First-principles data

## orthorhombic Zr<sub>3</sub>InN in Cmcm, #63, spin-orbit: if heavy
r²SCAN results
resistivity at 300 K of a square wire 8 nm wide in r2SCAN, with any correction for spin-orbit coupling: 24.1 μΩ cm

## rhombohedral LiGe<sub>3</sub>SbTe<sub>5</sub> in R3m, #160
r²SCAN results
density: 5.82 g/cm³
cohesive energy: 2.92 eV/atom

## orthorhombic LiRa<sub>3</sub>Ti<sub>5</sub>Ta<sub>3</sub>O<sub>21</sub> in Cmc2<sub>1</sub>, #36
TASK results
calculated excess of the least direct gap over the band gap in TASK: 0.00 eV

## ScCoGe in Pnma, (101) surface
r²SCAN results
surface energy: 1.43 J/m²

## monoclinic KSH in P2<sub>1</sub>/m, #11
GW (G₀W₀@r2SCAN) results
calculated band gap: 5.95 eV

## cubic Dy<sub>2</sub>CdTe<sub>4</sub> (111) surface in Fd-3m, #227
r2SCAN+rVV10 results
surface energy: 0.60 J/m²

## ScAlO3 perovskite in Pnma
PBE0 results
remark: without LO-TO splitting
highest zone-center phonon: 733 cm⁻¹

## orthorhombic Pd<sub>3</sub>Pb<sub>2</sub>Sb in Cmc2<sub>1</sub>, #36
r2SCAN+rVV10 results
volume: 21.1 Å³ per atom

## Sc11Mg9Rh4 in Cmmm
r2SCAN, from the optical spectrum results
plasma energy of the free electrons: 2.46 eV

## tetragonal Pr<sub>5</sub>Sn<sub>3</sub> in I4/mcm, #140
r²SCAN results
volume: 31.9 Å³ per atom

## chalcopyrite AgAlTe<sub>2</sub>
r2SCAN+rVV10, quasi-harmonic to first order results
thermal expansion along c at 300 K by r2SCAN: -1.9 10⁻⁶/K

## trigonal Ti<sub>3</sub>PO<sub>2</sub> in P-3m1, #164
r2SCAN, with independent particles results
film's extinction coefficient k at 248 nm: 1.25
film's refractive index n at 248 nm: 1.95